Computed values

interstitial H near the interface of amorphous HfO2 on monolayer WSe2, 0.3 Å into the monolayer WSe2 from interface 1, bonded to 1 O at charge +1, bonded to 1 Hf at charge -1
functional: HSE06+D3(BJ)
remark: one site in one model
shortest interatomic distance from the H atom to a bonded neighbour, O, charge state +1: 0.965 Å